Computed values

Crystal  Case  Method  Remark  Partial charge of the reacting Ti atom at the transition state from Bader analysis [e]  Partial charge of the reacting Ru atom at the transition state from Bader analysis [e]  Partial charge of the reacting O atom at the transition state from Bader analysis [e]
clean (100) surface of TiN  reaction RuO4 → RuO3* + O* at a full inhibitor layer of butylamine (bound by BuNH2 → C4H10N* + ½ H2; 5.6 per nm²), 1.78 nm² surface unit cell  r²SCAN+rVV10  an unconfirmed saddle; other bonds change too; the inhibitors move aside, over an unknown barrier  2.13  1.61  -1.10